formula & space group & system & method & result \\
\hline
tetragonal Sn$_3$Zn$_2$HgP$_6$ & P$\bar{4}$m2 & Ga substituting for Sn (Ga$_\text{Sn}$) (site 2 of 2), 1 of 6 replaced & DFT-PBE & lattice parameter along the a axis 4.036 Å; length of lattice vector c 17.47 Å; average of the 4 shortest interatomic distances from the doping site 2.414 Å; relative change in volume per atom -2.119 % \\
orthorhombic RhRu$_{11}$ & Amm2 & - & DFT-r2SCAN & lattice parameter along the a axis 8.530 Å; b-axis lattice constant 2.702 Å; length of lattice vector c 14.06 Å \\
orthorhombic ordered Mo$_{0.5}$W$_{0.5}$Si$_2$ & Cmmm & - & DFT-PBEsol & lattice parameter along the a axis 4.525 Å; b-axis lattice constant 7.828 Å; length of lattice vector c 4.527 Å; crystal density 8.120 g/cm3; avg. NN distance r$_{NN}$ 2.594 Å; minimum interatomic distance 2.585 Å \\
monoclinic VNbO$_5$ & Cc & N substituting for O (N$_\text{O}$) (site 5 of 5), 1 of 20 replaced & DFT-PBEsol & lattice parameter along the a axis 12.40 Å; b-axis lattice constant 4.787 Å; length of lattice vector c 5.477 Å; average of the 2 shortest interatomic distances from the doping site 1.906 Å; relative change in volume per atom 0.573 % \\
rhombohedral NbKO$_3$ & R3m & W substituting for Nb (W$_\text{Nb}$), 14.3% W substitution & DFT-PBE & lattice parameter along the a axis 5.685 Å; length of lattice vector c 6.966 Å; relative change in volume per atom -2.989 % \\
SnSTe & - & sheet & DFT-PBE & lattice parameter along the a axis 3.896 Å; b-axis lattice constant 6.772 Å; avg. NN distance r$_{NN}$ 2.709 Å; thickness between the outermost atoms 3.650 Å; average nearest-neighbor distance around S (CN = 3) 2.624 Å \\
monoclinic TaS3 & P21/m & - & PBE+D3(BJ) & lattice parameter along the a axis 9.435 Å; b-axis lattice constant 3.331 Å; length of lattice vector c 14.43 Å \\
hafnium niobium oxide (HfNbO₄) & P4̄m2, No. 115 & - & DFT-PBE & lattice parameter along the a axis 3.582 Å; length of lattice vector c 5.153 Å \\